First-principles data

luzonite Ga₀.₇₅Al₀.₂₅As (P-43m, #215), Au at the Al position, alloy with an ordered atomic arrangement by DD-RSH-CAM -> q_min (lowest stable charge state) -2 e